{"compound": "CuHf2Sb3", "space_group": "P-4m2", "method": "DFT-r2SCAN", "heat of formation [eV/atom]": -0.4}